Calculated properties

trigonal barium copper sulfide (Ba4Cu2S3) [P-3m1, no. 164] / r2SCAN / smallest principal value of the plasma frequency tensor: 0.12 eV / plasma frequency maximized over polarization directions: 1.14 eV / root mean square Fermi velocity: 2.13 10⁵ m/s / ρλ: 136.1 10⁻¹⁶ Ω m² / ρ × λ (best axis): 92.0 10⁻¹⁶ Ω m² / spin polarization of the current (negative for minority spin): 0.0 %
trigonal thorium iridium chloride (Th2IrCl2) [P-3m1, no. 164] / r²SCAN+rVV10 / smallest principal value of the plasma frequency tensor: 0.39 eV / plasma frequency maximized over polarization directions: 3.08 eV / root mean square Fermi velocity: 3.44 10⁵ m/s / ρλ: 26.9 10⁻¹⁶ Ω m² / ρ × λ (best axis): 18.1 10⁻¹⁶ Ω m² / ρ0λ along the worst transport axis: 990.8 10⁻¹⁶ Ω m²
trigonal scandium tantalum nitride (Sc4Ta3N5) [P-3m1, no. 164] / PBEsol / smallest principal value of the plasma frequency tensor: 1.61 eV / plasma frequency maximized over polarization directions: 3.31 eV / root mean square Fermi velocity: 4.22 10⁵ m/s / ρλ: 27.0 10⁻¹⁶ Ω m² / ρ × λ (best axis): 20.2 10⁻¹⁶ Ω m² / ρ0λ along the worst transport axis: 82.3 10⁻¹⁶ Ω m²
tetragonal protactinium cobalt antimonide (Pa2CoSb4) [P-4m2, no. 115] / r²SCAN+rVV10 / smallest principal value of the plasma frequency tensor: 0.61 eV / plasma frequency maximized over polarization directions: 4.29 eV / root mean square Fermi velocity: 5.98 10⁵ m/s / ρλ: 26.1 10⁻¹⁶ Ω m² / ρ × λ (best axis): 18.0 10⁻¹⁶ Ω m² / ρ0λ along the worst transport axis: 265.0 10⁻¹⁶ Ω m²
tetragonal tantalum rhenium palladium selenide (Ta14Re2PdSe2) [I4/mmm, no. 139] / r²SCAN+rVV10 / smallest principal value of the plasma frequency tensor: 1.51 eV / plasma frequency maximized over polarization directions: 5.14 eV / root mean square Fermi velocity: 5.21 10⁵ m/s / ρλ: 14.6 10⁻¹⁶ Ω m² / ρ × λ (best axis): 10.1 10⁻¹⁶ Ω m² / ρ0λ along the worst transport axis: 129.4 10⁻¹⁶ Ω m²
trigonal sodium nickel tin arsenide (Na5Ni2Sn5As6) [P3m1, no. 156] / r2SCAN / smallest principal value of the plasma frequency tensor: 0.20 eV / plasma frequency maximized over polarization directions: 2.65 eV / root mean square Fermi velocity: 4.24 10⁵ m/s / ρλ: 49.0 10⁻¹⁶ Ω m² / ρ × λ (best axis): 32.8 10⁻¹⁶ Ω m² / spin polarization of the current (negative for minority spin): 0.0 %
monoclinic lithium yttrium rhodium silicide (LiY4RhSi4) [P21/m, no. 11] / r2SCAN / smallest principal value of the plasma frequency tensor: 0.98 eV / plasma frequency maximized over polarization directions: 1.93 eV / root mean square Fermi velocity: 2.20 10⁵ m/s / ρλ: 59.6 10⁻¹⁶ Ω m² / ρ × λ (best axis): 32.7 10⁻¹⁶ Ω m² / ρ0λ along the worst transport axis: 110.5 10⁻¹⁶ Ω m²
monoclinic sodium nickel oxide (NaNi2O4) [C2/m, no. 12] / r2SCAN / smallest principal value of the plasma frequency tensor: 0.58 eV / plasma frequency maximized over polarization directions: 2.93 eV / root mean square Fermi velocity: 1.69 10⁵ m/s / ρλ: 26.8 10⁻¹⁶ Ω m² / ρ × λ (best axis): 11.9 10⁻¹⁶ Ω m² / ρ0λ along the worst transport axis: 173.9 10⁻¹⁶ Ω m²
orthorhombic NiGeTe [Pca21, no. 29] / r2SCAN / smallest principal value of the plasma frequency tensor: 1.54 eV / plasma frequency maximized over polarization directions: 1.90 eV / root mean square Fermi velocity: 3.53 10⁵ m/s / ρλ: 62.1 10⁻¹⁶ Ω m² / ρ × λ (best axis): 51.5 10⁻¹⁶ Ω m² / ρ0λ along the worst transport axis: 74.8 10⁻¹⁶ Ω m²
rock-salt ZrN [Fm-3m, no. 225] / r2SCAN / smallest principal value of the plasma frequency tensor: 8.93 eV / plasma frequency maximized over polarization directions: 8.93 eV / root mean square Fermi velocity: 10.59 10⁵ m/s / ρλ: 6.7 10⁻¹⁶ Ω m² / ρ × λ (best axis): 6.7 10⁻¹⁶ Ω m² / ρ0λ along the worst transport axis: 6.7 10⁻¹⁶ Ω m²
rhombohedral Y2Ni17 intermetallic [R-3m, no. 166] / r2SCAN / smallest principal value of the plasma frequency tensor: 3.11 eV / plasma frequency maximized over polarization directions: 3.21 eV / root mean square Fermi velocity: 2.11 10⁵ m/s / ρλ: 14.8 10⁻¹⁶ Ω m² / ρ × λ (best axis): 13.7 10⁻¹⁶ Ω m² / ρ0λ along the worst transport axis: 15.5 10⁻¹⁶ Ω m²
rhombohedral scandium tantalum nitride (Sc6Ta3N7) [R-3m, no. 166] / r2SCAN / smallest principal value of the plasma frequency tensor: 1.76 eV / plasma frequency maximized over polarization directions: 2.77 eV / root mean square Fermi velocity: 4.16 10⁵ m/s / ρλ: 35.4 10⁻¹⁶ Ω m² / ρ × λ (best axis): 28.4 10⁻¹⁶ Ω m² / ρ0λ along the worst transport axis: 69.5 10⁻¹⁶ Ω m²
rhombohedral platinum telluride (Pt2Te3) [R-3m, no. 166] / r2SCAN / smallest principal value of the plasma frequency tensor: 2.45 eV / plasma frequency maximized over polarization directions: 4.17 eV / root mean square Fermi velocity: 6.94 10⁵ m/s / ρλ: 26.2 10⁻¹⁶ Ω m² / ρ × λ (best axis): 20.5 10⁻¹⁶ Ω m² / ρ0λ along the worst transport axis: 58.5 10⁻¹⁶ Ω m²
monoclinic nickel vanadium sulfide (Ni3VS4) [C2/m, no. 12] / r2SCAN / smallest principal value of the plasma frequency tensor: 0.77 eV / plasma frequency maximized over polarization directions: 1.17 eV / root mean square Fermi velocity: 1.58 10⁵ m/s / ρλ: 94.3 10⁻¹⁶ Ω m² / ρ × λ (best axis): 69.2 10⁻¹⁶ Ω m² / ρ0λ along the worst transport axis: 130.5 10⁻¹⁶ Ω m²
hexagonal Pa2NiAsP [P63/mmc, no. 194] / r2SCAN / smallest principal value of the plasma frequency tensor: 0.46 eV / plasma frequency maximized over polarization directions: 0.69 eV / root mean square Fermi velocity: 1.19 10⁵ m/s / ρλ: 209.9 10⁻¹⁶ Ω m² / ρ × λ (best axis): 145.3 10⁻¹⁶ Ω m² / ρ0λ along the worst transport axis: 269.9 10⁻¹⁶ Ω m²